Calculated properties

L12 Ni3Pd [Pm-3m, #221]
functional: EAM (force field)
Hill shear modulus: 62.60 GPa
Young's modulus (Voigt–Reuss–Hill average): 165.8 GPa
second-order elastic constant C11: 204.1 GPa
second-order elastic constant C12: 133.6 GPa
second-order elastic constant C44: 91.95 GPa
Poisson's ratio (Voigt–Reuss–Hill average): 0.324

BaSrTi2O6 [Pmm2], +0.75% uniaxial strain along [100]
functional: PBEsol
lattice parameter a: 3.962 Å
unit-cell edge length b: 7.848 Å
cell parameter along the c axis: 3.967 Å
ρ_calc: 5.608 g/cm^3
average distance from each atom to its closest neighbor: 2.083 Å
shortest Ba–neighbor distance in the first coordination shell: 2.772 Å